- bare Ru(0001), methoxo(methyl)bis(methylcyclopentadienyl)hafnium adsorbed on a full inhibitor layer of bis(dimethylamino)dimethylsilane (bound by SiMe2(NMe2)2 → SiC6H17N2* + ½ H2; 1.9 per nm²), 1.57 nm² cell: r2SCAN+rVV10 shortest distance from the molecule's C to an inhibitor's H 2.47 Å, height of the precursor's Hf above the undisturbed layer's top heavy atom 2.1 Å, net Bader charge of the adsorbed molecule -0.01 e